{"compound": "Al2CS", "space_group": "I-42d", "system": "(102) surface", "method": "r2SCAN meta-GGA", "γ_surf [J/m^2]": 1.66}
{"compound": "TmHfN2(10-17)", "space_group": "R-3m", "method": "r2SCAN meta-GGA", "γ_surf [J/m^2]": 1.99}